DFT results

compound, case, theory, remark, quadrupole coupling C_Q of ¹⁷O [MHz]
amorphous InGaZnO4 (cooled at 270 K/ps), "O atom (bonded to 1 In and 2 Ga; 3.38 Å from the defect) at interstitial H (charge -1; as a hydroxyl; nearest metals Ga at 2.3 Å, Ga at 2.8 Å, In at 3.3 Å, In at 3.3 Å and In at 3.6 Å)", LAK on r²SCAN geometries, "such values missed their lab check; a learned potential made the glass; metals trap two of the electrons, and in HSE06 such forms are almost never as stable as charge +1", 5.53